Calculated properties

compound	symmetry	method	remark	result
Mg4Zn3O7	No. 12	HSE06	or more	smallest HSE06 direct gap between the first and second conduction bands near the band edge 3 eV
ordered RbNa0.25Li0.75O(010) surface	No. 8	r²SCAN+rVV10	-	semilocal ionization energy 1.52 eV; electron affinity χ from a semilocal functional -1.24 eV
CsK6Lu7Hf5O24	No. 2	r2SCAN	-	formation enthalpy -3.25 eV/atom
Cd3BeO4	No. 31	r2SCAN	-	magnetic moment per atom 0.00 μB per atom